Calculations on Ti on Ta's site in Ta3N5 [Cmcm] (on the 4c site with 6 N neighbours at a mean 2.08 Å) with DD-RSH-CAM yield a shortest Ti–N separation, defect charge +3 of 2.01 Å and an off-centre displacement of the Ti atom at charge +3 of 0.19 Å.
Calculations on Ti at an interstitial site in alpha-Si$_3$N$_4$ [P31c] with DD-RSH-CAM (remark: this charge state isn't settled) yield a shortest Ti–N separation, defect charge +3 of 2.21 Å, a shortest Ti–N separation, defect charge +2 of 2.38 Å, a shortest Ti–N separation, defect charge +1 of 2.40 Å, a shortest Ti–N separation, defect charge 0 of 2.37 Å, a shortest Ti–N separation, defect charge -3 of 2.19 Å and a shortest Ti–N separation, defect charge -4 of 2.22 Å.
With DD-RSH-CAM, we obtain for Ti at an interstitial site in hexagonal InN a shortest Ti–N separation, defect charge +4 of 1.88 Å.
With r²SCAN, we obtain for Ti at an interstitial site in ScAl$_7$N$_8$ [Cm] (ordered alloy) (remark: this charge state isn't settled) a shortest Ti–N separation, defect charge 0 of 2.18 Å.